Within r²SCAN+rVV10, zinc blende AlN with Ca on 8.33% of the cation sites and Zr on 8.33% of the cation sites (stress-free, one quasi-random Al40Ca4Zr4N48 cell) is found to have an average AIM (Bader) charge of Al of 2.48 e, an average AIM (Bader) charge of Zr of 2.26 e, an average AIM (Bader) charge of Ca of 1.43 e and an average AIM (Bader) charge of N of -2.38 e.

Within r²SCAN+rVV10, layered hexagonal (held flat) AlN with Zn on 8.33% of the cation sites and Si on 8.33% of the cation sites (clamped to the wurtzite phase's (0001) plane at -1% biaxial strain, one quasi-random Al40Zn4Si4N48 cell) is found to have an average AIM (Bader) charge of Al of 2.52 e, an average AIM (Bader) charge of Zn of 1.11 e, an average AIM (Bader) charge of Si of 3.18 e and an average AIM (Bader) charge of N of -2.46 e.

Within r²SCAN+rVV10, Al,Ta co-doped antipolar orthorhombic Pbca HfO₂ with 12.5% Al and 12.5% Ta on the cation sites (zero stress, one Hf₂₄Al₄Ta₄O₆₄ special quasirandom structure (SQS)) is found to have an average AIM (Bader) charge of Al of 2.60 e, an average AIM (Bader) charge of Hf of 2.73 e, an average AIM (Bader) charge of Ta of 3.04 e and an average AIM (Bader) charge of O of -1.38 e.

Within r²SCAN+rVV10, Al₀.₈₃Sc₀.₁₇N (wurtzite), Gd content 8.33% of cation sites (zero stress, one Al₃₆Sc₈Gd₄N₄₈ special quasirandom structure (SQS)) is found to have an average AIM (Bader) charge of Al of 2.49 e, an average AIM (Bader) charge of Gd of 1.85 e, an average AIM (Bader) charge of Sc of 1.88 e and an average AIM (Bader) charge of N of -2.34 e.

zinc blende AlN with Mg on 33.3% of the cation sites and Ta on 16.7% of the cation sites (stress-free, one quasi-random Al24Mg16Ta8N48 cell) was studied in r²SCAN+rVV10, where its average AIM (Bader) charge of Al equals 2.48 e, its average AIM (Bader) charge of Ta equals 2.44 e, its average AIM (Bader) charge of Mg equals 1.69 e and its average AIM (Bader) charge of N equals -2.21 e.

Within r²SCAN+rVV10, layered hexagonal AlN doped with 33.3 cat% Gd, held flat (on a wurtzite-phase (0001) template at -1% epitaxial strain, single quasirandom Al₃₂Gd₁₆N₄₈ supercell) is found to have an average AIM (Bader) charge of Al of 2.48 e, an average AIM (Bader) charge of Gd of 1.86 e and an average AIM (Bader) charge of N of -2.27 e.

zb-Al₀.₇₅Sc₀.₂₅N:Lu with Lu on 12.5% of cation sites (zero stress, one Al₃₀Sc₁₂Lu₆N₄₈ special quasirandom structure (SQS)) was studied in r²SCAN+rVV10, where its average AIM (Bader) charge of Al equals 2.48 e, its average AIM (Bader) charge of Sc equals 1.86 e, its average AIM (Bader) charge of Lu equals 1.90 e and its average AIM (Bader) charge of N equals -2.25 e.

wurtzite Al₀.₆₇Sc₀.₃₃N in which Si replaces 4.17% of the cations and C replaces 4.17% of the anions (zero stress, one Al₃₀Sc₁₆Si₂C₂N₄₆ special quasirandom structure (SQS)) was studied in r²SCAN+rVV10, where its average AIM (Bader) charge of Al equals 2.49 e, its average AIM (Bader) charge of Sc equals 1.88 e, its average AIM (Bader) charge of Si equals 3.10 e, its average AIM (Bader) charge of N equals -2.29 e and its average AIM (Bader) charge of C equals -2.91 e.

Within r²SCAN+rVV10, tetragonal (P42/nmc) Hf0.5Zr0.5O2 with Al on 3.12% of the cation sites, Ga on 3.12% of the cation sites and compensating vacancies on 1.56% of the O sites (stress-free, one quasi-random Hf15Zr15AlGaO63 cell) is found to have an average AIM (Bader) charge of Al of 2.59 e, an average AIM (Bader) charge of Hf of 2.73 e, an average AIM (Bader) charge of Zr of 2.70 e, an average AIM (Bader) charge of Ga of 1.98 e and an average AIM (Bader) charge of O of -1.36 e.

aluminum- and cerium-doped Pca2_1 Hf₀.₅Zr₀.₅O₂ with the two dopants on 12.5% and 6.25% of the cation sites respectively and 3.12% of the O sites vacant for charge compensation (zero stress, one Hf₁₃Zr₁₃Al₄Ce₂O₆₂ special quasirandom structure (SQS)) was studied in r²SCAN+rVV10, where its average AIM (Bader) charge of Al equals 2.59 e, its average AIM (Bader) charge of Hf equals 2.72 e, its average AIM (Bader) charge of Zr equals 2.69 e, its average AIM (Bader) charge of Ce equals 2.39 e and its average AIM (Bader) charge of O equals -1.38 e.

Within r²SCAN+rVV10, aluminum- and gadolinium-doped Pca2_1 ZrO₂ with the two dopants on 6.25% and 6.25% of the cation sites respectively and 3.12% of the O sites vacant for charge compensation (zero stress, one Zr₂₈Al₂Gd₂O₆₂ special quasirandom structure (SQS)) (remark: a more distorted form of the stress-free polar phase is lower) is found to have an average AIM (Bader) charge of Al of 2.59 e, an average AIM (Bader) charge of Zr of 2.68 e, an average AIM (Bader) charge of Gd of 2.19 e and an average AIM (Bader) charge of O of -1.36 e.

Within r²SCAN+rVV10, layered hexagonal Al₀.₇₅Sc₀.₂₅N doped with 16.7 cat% La, held flat (on a wurtzite-phase (0001) template at +3% epitaxial strain, single quasirandom Al₂₈Sc₁₂La₈N₄₈ supercell) is found to have an average AIM (Bader) charge of Al of 2.48 e, an average AIM (Bader) charge of La of 1.78 e, an average AIM (Bader) charge of Sc of 1.87 e and an average AIM (Bader) charge of N of -2.21 e.

Zn-Ti co-doped h-BN-like AlN (25% Zn, 25% Ti of cation sites), constrained to be planar (zero stress, one Al₂₄Zn₁₂Ti₁₂N₄₈ special quasirandom structure (SQS)) was studied in r²SCAN+rVV10, where its average AIM (Bader) charge of Al equals 2.52 e, its average AIM (Bader) charge of Zn equals 1.16 e, its average AIM (Bader) charge of Ti equals 2.05 e and its average AIM (Bader) charge of N equals -2.06 e.

Within r²SCAN+rVV10, wurtzite Al0.67Sc0.33N with La on 16.7% of the cation sites ((0001) film at +2% biaxial strain, one quasi-random Al24Sc16La8N48 cell) is found to have an average AIM (Bader) charge of Al of 2.47 e, an average AIM (Bader) charge of Sc of 1.88 e, an average AIM (Bader) charge of La of 1.81 e and an average AIM (Bader) charge of N of -2.17 e.

Within r²SCAN+rVV10, wurtzite AlN with 16.7% Zn and 16.7% Hf on the cation sublattice ((0001) film, equibiaxial strain -2%, one SQS realization, cell contents Al₃₂Zn₈Hf₈N₄₈) is found to have an average AIM (Bader) charge of Al of 2.50 e, an average AIM (Bader) charge of Zn of 1.09 e, an average AIM (Bader) charge of Hf of 2.31 e and an average AIM (Bader) charge of N of -2.23 e.

Within r²SCAN+rVV10, layered hexagonal (held flat) AlN with Ge on 18.8% of the cation sites and compensating vacancies on 6.25% of the cation sites (stress-free, one quasi-random Al36Ge9N48 cell) is found to have an average AIM (Bader) charge of Al of 2.53 e, an average AIM (Bader) charge of Ge of 2.15 e and an average AIM (Bader) charge of N of -2.30 e.

Within r²SCAN+rVV10, monoclinic HfO₂ (space group P21/c) in which aluminum substitutes for 12.5% of the cations, filling one by one consecutive cation layers normal to b of the polar phase, and 3.12% of the oxygen sites are left empty to compensate (fully relaxed Hf₂₈Al₄O₆₂ supercell) is found to have an average AIM (Bader) charge of Al of 2.59 e, an average AIM (Bader) charge of Hf of 2.72 e and an average AIM (Bader) charge of O of -1.39 e.

Within r²SCAN+rVV10, AlN (wurtzite), Sc content 25% of cation sites ((0001) film, equibiaxial strain 0%, one SQS realization, cell contents Al₃₆Sc₁₂N₄₈) is found to have an average AIM (Bader) charge of Al of 2.50 e, an average AIM (Bader) charge of Sc of 1.88 e and an average AIM (Bader) charge of N of -2.34 e.

Within r²SCAN+rVV10, rs-Al₀.₇₅Sc₀.₂₅N with 8.33 cation% La (zero stress, one Al₃₂Sc₁₂La₄N₄₈ special quasirandom structure (SQS)) is found to have an average AIM (Bader) charge of Al of 2.50 e, an average AIM (Bader) charge of Sc of 1.89 e, an average AIM (Bader) charge of La of 1.78 e and an average AIM (Bader) charge of N of -2.29 e.

Within r²SCAN+rVV10, zb-Al₀.₆₇Sc₀.₃₃N:Lu with Lu on 12.5% of cation sites (zero stress, one Al₂₆Sc₁₆Lu₆N₄₈ special quasirandom structure (SQS)) is found to have an average AIM (Bader) charge of Al of 2.48 e, an average AIM (Bader) charge of Sc of 1.86 e, an average AIM (Bader) charge of Lu of 1.90 e and an average AIM (Bader) charge of N of -2.20 e.

layered hexagonal (held flat) AlN with Si on 6.25% of the cation sites and compensating vacancies on 2.08% of the cation sites (stress-free, one quasi-random Al44Si3N48 cell) was studied in r²SCAN+rVV10, where its average AIM (Bader) charge of Al equals 2.53 e, its average AIM (Bader) charge of Si equals 3.16 e and its average AIM (Bader) charge of N equals -2.52 e.

wurtzite AlN with Mg on 8.33% of the cation sites and Zr on 8.33% of the cation sites ((0001) film at +1% biaxial strain, one quasi-random Al40Mg4Zr4N48 cell) was studied in r²SCAN+rVV10, where its average AIM (Bader) charge of Al equals 2.50 e, its average AIM (Bader) charge of Mg equals 1.70 e, its average AIM (Bader) charge of Zr equals 2.30 e and its average AIM (Bader) charge of N equals -2.41 e.

Ca-Hf co-doped h-BN-like AlN (16.7% Ca, 16.7% Hf of cation sites), constrained to be planar (zero stress, one Al₃₂Ca₈Hf₈N₄₈ special quasirandom structure (SQS)) was studied in r²SCAN+rVV10, where its average AIM (Bader) charge of Al equals 2.50 e, its average AIM (Bader) charge of Ca equals 1.40 e, its average AIM (Bader) charge of Hf equals 2.34 e and its average AIM (Bader) charge of N equals -2.29 e.

Within r²SCAN+rVV10, rs-AlN with 12.5 cation% Mg and 12.5 cation% Zr (zero stress, one Al₃₆Mg₆Zr₆N₄₈ special quasirandom structure (SQS)) is found to have an average AIM (Bader) charge of Al of 2.53 e, an average AIM (Bader) charge of Zr of 2.36 e, an average AIM (Bader) charge of Mg of 1.71 e and an average AIM (Bader) charge of N of -2.41 e.

Within r²SCAN+rVV10, Al,Si-codoped t-Hf₀.₅Zr₀.₅O₂ (P42/nmc) with 12.5% Al and 6.25% Si on the cation sublattice and 3.12% of O sites vacant for charge compensation (zero stress, one Hf₁₃Zr₁₃Al₄Si₂O₆₂ special quasirandom structure (SQS)) (remark: the tetragonal cell is distorted, and is tetragonal only on average) is found to have an average AIM (Bader) charge of Al of 2.59 e, an average AIM (Bader) charge of Hf of 2.73 e, an average AIM (Bader) charge of Zr of 2.69 e, an average AIM (Bader) charge of Si of 3.30 e and an average AIM (Bader) charge of O of -1.41 e.

Within r²SCAN+rVV10, wurtzite AlN with 16.7% Ca and 16.7% Ti on the cation sublattice ((0001) film, equibiaxial strain +1%, one SQS realization, cell contents Al₃₂Ca₈Ti₈N₄₈) is found to have an average AIM (Bader) charge of Al of 2.49 e, an average AIM (Bader) charge of Ca of 1.44 e, an average AIM (Bader) charge of Ti of 2.02 e and an average AIM (Bader) charge of N of -2.23 e.

Within r²SCAN+rVV10, wurtzite-structure AlN with 18.8% cation-site occupancy by zirconium and 6.25% charge-compensating metal-site vacancies (zero stress, one Al₃₆Zr₉N₄₈ special quasirandom structure (SQS)) is found to have an average AIM (Bader) charge of Al of 2.50 e, an average AIM (Bader) charge of Zr of 2.32 e and an average AIM (Bader) charge of N of -2.31 e.

antipolar orthorhombic (Pbca) HfO2 with Al on 6.25% of the cation sites and compensating vacancies on 1.56% of the O sites (clamped to the polar phase's (001) plane at +1% biaxial strain, in its own lowest orientation, one quasi-random Hf30Al2O63 cell) was studied in r²SCAN+rVV10, where its average AIM (Bader) charge of Al equals 2.60 e, its average AIM (Bader) charge of Hf equals 2.73 e and its average AIM (Bader) charge of O equals -1.38 e.

Within r²SCAN+rVV10, wurtzite AlN with Zr on 6.25% of the cation sites and compensating vacancies on 2.08% of the cation sites ((0001) film at +3% biaxial strain, one quasi-random Al44Zr3N48 cell) is found to have an average AIM (Bader) charge of Al of 2.50 e, an average AIM (Bader) charge of Zr of 2.34 e and an average AIM (Bader) charge of N of -2.43 e.

layered hexagonal Al₀.₆₇Sc₀.₃₃N doped with 8.33 cat% In, held flat (zero stress, one Al₂₈Sc₁₆In₄N₄₈ special quasirandom structure (SQS)) was studied in r²SCAN+rVV10, where its average AIM (Bader) charge of Al equals 2.51 e, its average AIM (Bader) charge of Sc equals 1.88 e, its average AIM (Bader) charge of In equals 1.60 e and its average AIM (Bader) charge of N equals -2.22 e.

layered hexagonal (held flat) AlN with Dy on 4.17% of the cation sites (stress-free, one quasi-random Al46Dy2N48 cell) was studied in r²SCAN+rVV10, where its average AIM (Bader) charge of Al equals 2.52 e, its average AIM (Bader) charge of Dy equals 1.85 e and its average AIM (Bader) charge of N equals -2.50 e.

layered hexagonal AlN doped with 16.7 cat% Gd, held flat (on a wurtzite-phase (0001) template at -2% epitaxial strain, single quasirandom Al₄₀Gd₈N₄₈ supercell) was studied in r²SCAN+rVV10, where its average AIM (Bader) charge of Al equals 2.49 e, its average AIM (Bader) charge of Gd equals 1.88 e and its average AIM (Bader) charge of N equals -2.39 e.